Simulation summary

Formula & Space group & System & measured & Functional & Modulus of rigidity (G) [GPa] & Young's modulus E [GPa] \\
\hline
orthorhombic LaNiSn$_{2}$ & No. 63 & - & - & r²SCAN & 39 & 101 \\
tetragonal VSiO$_{4}$ & No. 141 & - & - & r²SCAN & 118 & 301 \\
orthorhombic La$_{5}$Mg$_{3}$ & No. 65 & - & - & GGA-PBE & 12 & 32 \\
trigonal MgAl$_{2}$TiN$_{4}$ & No. 164 & - & - & r²SCAN & 122 & 305 \\
orthorhombic GdIr & No. 63 & - & - & r²SCAN & 35 & 95 \\
orthorhombic NaBF$_{4}$ & No. 31 & - & - & r²SCAN & 12 & 30 \\
tetragonal Pt$_{2}$MnGa & - & - & - & r²SCAN & 56 & 154 \\
trigonal ScTiBe$_{4}$ & No. 164 & - & - & r²SCAN & 91 & 212 \\
orthorhombic NaO$_{2}$ & No. 58 & - & - & r²SCAN & 11.3 & 31 \\
Ti2C & Fd-3m & - & - & GGA-PBE & 79 & 200 \\
rhombohedral Sn$_{3}$(PO$_{4}$)F$_{3}$ & No. 146 & - & - & r2SCAN+rVV10 & 16 & 40 \\
orthorhombic VCrB & No. 63 & - & - & GGA-PBE & 178.5 & 437 \\
K6Si2O7 & P21/c & - & - & r2SCAN+rVV10 & 25 & 65 \\
CeOsB2 & Pnma & - & - & r²SCAN & 128 & 321 \\
Y2Ga3 & Cmcm & - & - & r²SCAN & 56 & 136 \\
CsAgC4Cl2 & P21/m & - & - & r2SCAN+rVV10 & 32 & 82 \\
orthorhombic Re$_{2}$FeB$_{2}$ & No. 71 & ISPIN = 1 & - & r²SCAN & 181 & 468 \\
orthorhombic BaVN$_{2}$Br & No. 20 & - & - & r2SCAN+rVV10 & 32.9 & 83.6 \\
orthorhombic HfReB$_{4}$ & No. 65 & - & - & r²SCAN & 189.3 & 465 \\
tetragonal EuRu$_{2}$Si$_{2}$ & No. 139 & - & - & r²SCAN & 76 & 186 \\
Ca2AuBi & P21/m & - & - & r2SCAN+rVV10 & 28 & 70 \\
orthorhombic RbAuSeS & No. 65 & - & - & r2SCAN+rVV10 & 15 & 38 \\
orthorhombic CaReB$_{4}$ & No. 65 & - & - & r²SCAN & 189 & 436 \\
hexagonal CaAgPb & No. 194 & - & - & r²SCAN & 27 & 68 \\
trigonal TiVCSe & No. 164 & - & - & GGA-PBE & 104 & 258 \\
tetragonal Ir$_{2}$BeZn & No. 123 & - & - & r²SCAN & 102 & 268 \\
rhombohedral Hf$_{2}$NiBe$_{3}$ & No. 166 & - & - & r²SCAN & 78 & 195 \\
hexagonal LuMgAu & No. 189 & - & - & r²SCAN & 25 & 68 \\
trigonal Rb$_{2}$PdC$_{2}$ & No. 164 & - & - & r2SCAN+rVV10 & 15 & 39 \\
tetragonal CaWO$_{4}$ & No. 141 & - & CaWO4 (I41/a): Young's modulus = 96 GPa; CaWO4 (tetragonal, I41/a): shear modulus = 37.23 GPa (293 K, Hill average of single-crystal elastic constants) & r²SCAN & 29 & 78 \\
wurtzite LiBr & - & - & LiBr (NaCl structure, Fm-3m): Young's modulus = 37.67 GPa (polycrystal, 298 K, Voigt-Reuss-Hill average of single-crystal constants, from single-crystal elastic constants); LiBr (rock salt, Fm-3m): shear modulus = 15.06 GPa (295 K, Hill average of single-crystal elastic constants, ultrasonic pulse) & r²SCAN & 7.2 & 20 \\
trigonal Ni$_{2}$ZnGaGe & No. 156 & - & - & r²SCAN & 68 & 176 \\